Simulation summary

compound  case  method  remark  thermodynamic threshold energy at 0 K [eV]
gas-phase dissociative electron attachment e⁻ + Ru(acac) → Ru + acac⁻  acac: acetylacetonato  r²SCAN-D4//ωB97X-D3(BJ)  not checked against measurements; a ground state's spin is unsure; an atom's spin-orbit lowering may be too small  0.70
MoClBr⁺ + O + 2e⁻ channel in electron ionization of gaseous MoOClBr  -  r²SCAN-D4//ωB97X-D3(BJ)  not checked against measurements  15.17
non-resonant production of the Pt⁺/Cl⁻ ion pair by electron impact on gaseous PtCl  -  CCSD(T)//ωB97X-D3(BJ)  not checked against measurements  8.59
capture of a free electron by vapor-phase BH2(CO) with dissociation to BH2⁻ + CO  -  ωB97M-V//ωB97X-D3(BJ)  not checked against measurements; a ground state's spin is unsure  2.01
the gas-phase dissociative electron attachment e⁻ + IrH2 → IrH + H⁻  -  r²SCAN-D4//ωB97X-D3(BJ)  not checked against measurements  2.44
the gas-phase dissociative electron attachment e⁻ + Rh(C5Me5)(cod) → Rh(cod) + C5Me5⁻  cod: 1,5-cyclooctadiene  B2GP-PLYP-D3(BJ)//ωB97X-D3(BJ)  not checked against measurements  3.14
the gas-phase dissociative electron attachment e⁻ + SiH(NH2)3 → Si(NH2)3⁻ + H  -  ωB97M-V//ωB97X-D3(BJ)  not checked against measurements  3.28
F⁻ + WF2(NH2)⁺ ion-pair channel of gas-phase WF3(NH2) under electron impact  -  CCSD(T)//ωB97X-D3(BJ)  not checked against measurements; a ground state's spin is unsure  9.72